First-principles data

Formula; Space group; Case; Theory; Remark; Heat of formation [eV/atom]
GaAuSSe; P3m1; -; PBE+D3(BJ); -; -0.25
NbFeO4; Cmmm; -; PBEsol; not the ground state; -2.08
ordered Hg3Sb1.5As0.5; R-3m; -; SevenNet-l3i5 (machine-learned potential); -; 0.17
ordered Hf0.5Zr0.5S2; P2/m; -; LDA; doubtful: it includes the strain energy of another functional's geometry; -1.70
PdCoGe; P4/nmm; -; LDA; doubtful: it includes the strain energy of another functional's geometry; -0.33
Ru3Co5Si8; Cm; -; r2SCAN; doubtful: it includes the strain energy of another functional's geometry; -0.46
HfSSe; P-3m1; P-3m1-ordered, unlike-pair fraction 38%; optB88-vdW; -; -1.66
Cd2Cr2MnO8; Cm; -; PBE+U; -; -1.68